Computed values

InGa3TeSe3 (P3m1), Bi substituting for Te, 1 in 4
functional: LDA
remark: doubtful: the moment doesn't fit the electron count, so bands are partly filled on this k-mesh
calculated gap between filled and empty levels: 0.000 eV

Ru$_2$Rh$_9$Pt intermetallic (P4/mmm), neutral point defect $\mathrm{V_{Rh}}$ (site 3 of 4), supercell of 48 atoms
functional: PBEsol
density of states within about 0.4 eV of the Fermi level: 1.238 states/eV per atom

β-zinc molybdate, point defect $\mathrm{Si_{Zn}}$, substitution level 1/4
functional: r2SCAN+D3(BJ)
remark: doubtful
net spin moment of the cell: 2 μB

BaGe$_3$Te$_2$Se$_2$ (Pm)
functional: evGW0@r2SCAN
calculated band gap: 0.47 eV

francium nickel bromide (FrNiBr$_3$) (P6$_3$/mmc), neutral point defect $\mathrm{V_{Fr}}$, 30-site supercell, all Δμ = 0 relative to the elemental phases
functional: PBEsol
formation energy: 3.71 eV

W$_2$Co intermetallic (I4/mcm)
functional: PBEsol
formation energy: -0.02 eV/atom

GaSn$_2$Bi intermetallic (I-42d)
functional: PBEsol
volume: 33.3 Å³/atom

CdVO3 (Pnma), (100) surface, 7.1 Å film
functional: PBEsol+SOC
remark: doubtful: it includes the strain energy of another functional's geometry
surface energy: 0.62 J/m2

Os$_2$SiGe (P2$_1$)
functional: HSE06
remark: doubtful: two programs disagree under PBEsol
extinction coefficient at 589 nm: 0.633

Sr3Al2Hf3O12 (R3), neutral O vacancy (site 3 of 4), 40-atom cell, from the pure elements
functional: r2SCAN
formation energy: 6.84 eV

Y$_5$ScAl$_4$ intermetallic (P4/mmm), (110) facet, 10.1-Å-thick slab
functional: HSE06
remark: doubtful: it includes the strain energy of another functional's geometry
surface energy: 1.15 J/m2

Ru$_2$Al$_3$ intermetallic (I4/mmm), (101) facet, 6.0-Å-thick slab
functional: PBEsol
work function: 4.09 eV

Ga$_2$TeSe (P-6m2), point defect $\mathrm{Sb_{Te}}$, substitution level 1/8
functional: rev-vdW-DF2
remark: doubtful
net spin moment of the cell: 0.229 μB
largest spin moment on one atom: 0.013 μB

SiGe (Pmma), point defect $\mathrm{Ga_{Si}}$ (site 3 of 3), substitution level 1/24
functional: SG4
calculated gap between filled and empty levels: 0.000 eV

calcium arsenide (CaAs) (P-62m), (10-10) facet, 18.0-Å-thick slab
functional: LDA
density of states within about 0.2 eV of the Fermi level: 0.187 states/eV per atom

β-tellurium monoiodide, two-dimensional crystal, number of layers: 2
functional: HSE06+D3(BJ)
electron affinity: 4.76 eV

Ge (R-3m)
functional: HSE06
remark: doubtful
calculated band gap: 0.00 eV

zinc tantalum oxide (Zn$_3$Ta$_2$O$_8$) (C2/c), point defect $\mathrm{Bi_{Zn}}$ (site 1 of 2), substitution level 1/6
functional: PBEsol
substitution energy: 2.98 eV

yttrium copper phosphide (YCuP) (I4$_1$md)
functional: LDA
density of states within about 0.2 eV of the Fermi level: 0.446 states/eV per atom

SrRh2Sn2 (I4/mmm)
functional: rev-vdW-DF2
density of states within about 0.2 eV of the Fermi level: 0.420 states/eV per atom

calcium rhodium aluminum silicide (Ca$_2$Rh$_3$AlSi$_4$) (P-4m2), neutral point defect $\mathrm{V_{Si}}$ (site 2 of 3), supercell of 30 atoms
functional: HSE06
density of states within about 0.4 eV of the Fermi level: 0.400 states/eV per atom

tin selenide (SnSe) (I4/mmm)
functional: PBEsol
density of states within about 0.4 eV of the Fermi level: 0.178 states/eV per atom

Ru$_3$CoNiAl$_5$ intermetallic (P4mm)
functional: PBEsol
volume: 12.6 Å³/atom

niobium titanium tin sulfide (NbTi$_2$SnS$_8$) (C2)
functional: r2SCAN+D3(BJ)
density of states within about 0.4 eV of the Fermi level: 0.330 states/eV per atom